We ran DFT (r2SCAN) on As(Al) in ordered Ga0.75Al0.25P in P-43m (alloy with an ordered atomic arrangement) and found that its QTAIM charge of the As atom with the defect in the +2 charge state is 0.28 e, its QTAIM charge of the As atom with the defect in the +1 charge state is 0.34 e, its QTAIM charge of the As atom with the defect in the 0 charge state is 0.38 e and its QTAIM charge of the As atom with the defect in the -1 charge state is 0.13 e.